[DFT (LDA)] Sc5C (#166), P-on-C substitution (P_{C}), substitution level 1/4 (remark: doubtful: it includes the strain energy of another functional's geometry): ΔE_sub = -0.77 eV
[DFT-HSE06] K3CrO8 (I-42m), Cs substituting for K (12-fold site), 1 in 6: ΔE_sub = 0.34 eV
[PET-MAD-S 1.6 (machine-learned potential)] Ba7In3O2 (#10), Y-on-Ba substitution (Y_{Ba}) (site 3 of 4), substitution level 1/14: ΔE_sub = 0.04 eV
[DFT-PBEsol] Sr3Ga8 (#12), Sn-on-Ga substitution (Sn_{Ga}) (site 2 of 4), substitution level 1/24: ΔE_sub = -0.13 eV
[DFT-r2SCAN] Ba2Pd6CuP (R-3m), Ag substituting for Cu, 1 in 4: ΔE_sub = 0.62 eV
[MACE-MPA-0 (machine-learned potential)] Hf3Ge2 (#127), Co-on-Hf substitution (Co_{Hf}) (4-fold site), substitution level 1/18: ΔE_sub = 1.57 eV
[DFT-r2SCAN] Y2IrPt3Al4 (#115), La-on-Y substitution (La_{Y}), substitution level 1/8: ΔE_sub = 0.17 eV
[PET-MAD-S 1.6 (machine-learned potential)] Ga4AlAs4Sb (#160), Sn-on-Al substitution (Sn_{Al}), substitution level 1/4: ΔE_sub = 1.26 eV
[r2SCAN+D3(BJ)-ATM] CaLa2Pd3 (#123), Y-on-La substitution (Y_{La}), substitution level 1/8: ΔE_sub = -0.24 eV
[DFT-r2SCAN] Ta4ZnC2P (#187), Si-on-C substitution (Si_{C}), substitution level 1/8: ΔE_sub = 3.25 eV
[DFT (LDA)] Sc3SnO (C2/m), Bi substituting for Sn, 1 in 6 (remark: doubtful: it includes the strain energy of another functional's geometry): ΔE_sub = 0.82 eV
[rev-vdW-DF2] CaScS2 (#166), Cd-on-Ca substitution (Cd_{Ca}), substitution level 1/7 (remark: doubtful: it includes the strain energy of another functional's geometry): ΔE_sub = 3.58 eV